Calculated properties

## aqueous cleavage of the Si-N bond of Si(NHSiH3)2(OH)-NHSiH3 (a cluster model of silicon nitride) by water (helped by NH4⁺), associative attack at 1 molar etchant, with 3 more water molecules included explicitly
ωB97M-V/SMD//B3LYP-D4 results
remark: this method missed its lab check; the change with temperature is unreliable; ωB97M-V's Si-N barriers are far below those from measured etch rates
Gibbs free energy of activation ΔG‡ at 80 °C for the greatest climb from the reactants or any previously reached minimum: 95.6 kJ mol⁻¹
log10 of the reaction rate per bond in 1/s from the Eyring equation at 80 °C with 1 M etchant: -1.3

## reaction of the HF2⁻ ion with Ge(GeH3)2(SiH3)-H (a cluster model of SiGe) in water that breaks the Ge-H bond, direct mechanism with no adduct intermediate, 3 additional explicit waters, etchant concentration 1 mol/L
ωB97M-V/SMD//B3LYP-D4 results
remark: this method missed its lab check; the change with temperature is unreliable; ωB97M-V's barriers for Ge and SiGe are far above those from measured etch rates
Gibbs free energy of activation ΔG‡ at 80 °C for the greatest climb from the reactants or any previously reached minimum: 144.1 kJ mol⁻¹
log10 of the reaction rate per bond in 1/s from the Eyring equation at 80 °C with 1 M etchant: -8.4